Computed values

[PBE0-D3(BJ)//ωB97X-D3(BJ)] the gas-phase dissociation CHFI → CFI + H (remark: not checked against measurements): bond dissociation energy at 0 K = 3.47 eV
[B2GP-PLYP-D3(BJ)//ωB97X-D3(BJ)] gas-phase dissociation Al(EtCp)Me2 → AlMe2 + EtCp (remark: not checked against measurements): bond dissociation energy at 0 K = 3.35 eV
[ωB97M-V//ωB97X-D3(BJ)] RuCl₂(CO)₂ → RuCl(CO)₂ + Cl (gas phase) (remark: not checked against measurements): bond dissociation energy at 0 K = 2.81 eV
[ωB97M-V//ωB97X-D3(BJ)] CF₂ICF₂I → CF₂ICF₂ + I (gas phase), parent molecule: tetrafluoro-1,2-diiodoethane (remark: not checked against measurements): bond dissociation energy at 0 K = 2.12 eV
[B2GP-PLYP-D3(BJ)//ωB97X-D3(BJ)] SnF₂Cl → SnFCl + F (gas phase) (remark: not checked against measurements): bond dissociation energy at 0 K = 2.65 eV
[B2GP-PLYP-D3(BJ)//ωB97X-D3(BJ)] gas-phase dissociation MgCl(OMe) → Mg(OMe) + Cl (remark: not checked against measurements): bond dissociation energy at 0 K = 4.72 eV
[B2GP-PLYP-D3(BJ)//ωB97X-D3(BJ)] the gas-phase dissociation EtCHO → CH2CHO + CH3, parent molecule: propanal (remark: not checked against measurements): bond dissociation energy at 0 K = 3.49 eV
[ωB97M-V//ωB97X-D3(BJ)] the gas-phase dissociation Ir(C2H4) → Ir + C2H4 (remark: not checked against measurements; includes a large, rough spin-orbit shift): bond dissociation energy at 0 K = 1.90 eV
[PBE0-D3(BJ)//ωB97X-D3(BJ)] gas-phase dissociation SnCl3(dmae) → SnCl2(dmae) + Cl, dmae: 2-dimethylaminoethoxo (remark: not checked against measurements): bond dissociation energy at 0 K = 3.53 eV
[ωB97M-V//ωB97X-D3(BJ)] gas-phase dissociation GeH2(iBu) → GeH2 + iBu (remark: not checked against measurements): bond dissociation energy at 0 K = 2.00 eV
[B2GP-PLYP-D3(BJ)//ωB97X-D3(BJ)] gas-phase dissociation NHiPr → MeCH=NH + CH3, parent molecule: isopropylaminyl radical (remark: not checked against measurements): bond dissociation energy at 0 K = 0.63 eV
[ωB97M-V//ωB97X-D3(BJ)] gas-phase dissociation SiMe2Ph → SiMe2 + Ph (remark: not checked against measurements): bond dissociation energy at 0 K = 3.08 eV
[ωB97M-V//ωB97X-D3(BJ)] gas-phase dissociation Si(NMe2)(OMe)3 → Si(OMe)3 + NMe2 (remark: not checked against measurements): bond dissociation energy at 0 K = 4.46 eV
[PBE0-D3(BJ)//ωB97X-D3(BJ)] gas-phase dissociation SiCl4(NHMe2) → SiCl4 + HNMe2 (remark: not checked against measurements): bond dissociation energy at 0 K = 0.20 eV
[ωB97M-V//ωB97X-D3(BJ)] gas-phase dissociation MoMeF → MoF + CH3 (remark: not checked against measurements): bond dissociation energy at 0 K = 2.44 eV
[PBE0-D3(BJ)//ωB97X-D3(BJ)] AlH₂F → AlHF + H (gas phase) (remark: not checked against measurements): bond dissociation energy at 0 K = 3.37 eV
[PBE0-D3(BJ)//ωB97X-D3(BJ)] GeH₂(OH)₂ → GeH(OH)₂ + H (gas phase) (remark: not checked against measurements): bond dissociation energy at 0 K = 3.35 eV
[PBE0-D3(BJ)//ωB97X-D3(BJ)] gas-phase Mg(OAc)₂ fragmentation yielding Mg(OAc) and OAc (remark: not checked against measurements): bond dissociation energy at 0 K = 5.27 eV
[B2GP-PLYP-D3(BJ)//ωB97X-D3(BJ)] the gas-phase dissociation SnMe3(NC4H8) → SnMe3 + NC4H8, ligand: pyrrolidino (remark: not checked against measurements): bond dissociation energy at 0 K = 2.76 eV
[r2SCAN-D4//ωB97X-D3(BJ)] gas-phase dissociation AlH(SiMe3) → AlH + SiMe3 (remark: not checked against measurements): bond dissociation energy at 0 K = 1.68 eV
[r2SCAN-D4//ωB97X-D3(BJ)] gas-phase dissociation ZrH(NHMe)3 → Zr(NHMe)3 + H (remark: not checked against measurements): bond dissociation energy at 0 K = 3.05 eV
[r2SCAN-D4//ωB97X-D3(BJ)] gas-phase SnCl₃(NSi₂H₆) fragmentation yielding SnCl₃ and NSi₂H₆ (remark: not checked against measurements): bond dissociation energy at 0 K = 2.99 eV
[CCSD(T)//ωB97X-D3(BJ)] SiH₂FCl → SiH₂F + Cl (gas phase) (remark: not checked against measurements): bond dissociation energy at 0 K = 4.89 eV
[CCSD(T)//ωB97X-D3(BJ)] gas-phase CuF(OH) fragmentation yielding CuF and OH (remark: not checked against measurements): bond dissociation energy at 0 K = 2.80 eV
[CCSD(T)//ωB97X-D3(BJ)] the gas-phase dissociation B(vinyl)3 → B(vinyl)2 + C2H3 (remark: not checked against measurements): bond dissociation energy at 0 K = 4.71 eV
[PBE0-D3(BJ)//ωB97X-D3(BJ)] SeCl₂ → SeCl + Cl (gas phase) (remark: not checked against measurements): bond dissociation energy at 0 K = 2.51 eV
[r2SCAN-D4//ωB97X-D3(BJ)] gas-phase dissociation CH2(SiMe3)2 → CH2SiMe3 + SiMe3, parent molecule: bis(trimethylsilyl)methane (remark: not checked against measurements): bond dissociation energy at 0 K = 3.61 eV
[CCSD(T)//ωB97X-D3(BJ)] gas-phase dissociation ZnCl(OiPr) → Zn(OiPr) + Cl (remark: not checked against measurements): bond dissociation energy at 0 K = 4.54 eV
[B2GP-PLYP-D3(BJ)//ωB97X-D3(BJ)] gas-phase dissociation SeMe(vinyl) → SeMe + C2H3 (remark: not checked against measurements): bond dissociation energy at 0 K = 3.10 eV
[ωB97M-V//ωB97X-D3(BJ)] Ni(O)H → NiO + H (gas phase) (remark: not checked against measurements; unsure, as CCSD(T) disagrees; a ground state's spin is unsure): bond dissociation energy at 0 K = 2.17 eV
[B2GP-PLYP-D3(BJ)//ωB97X-D3(BJ)] AlHI → AlH + I (gas phase) (remark: not checked against measurements): bond dissociation energy at 0 K = 2.25 eV
[ωB97M-V//ωB97X-D3(BJ)] gas-phase dissociation HfCpMe → HfCp + CH3 (remark: not checked against measurements; spin-contaminated): bond dissociation energy at 0 K = 3.14 eV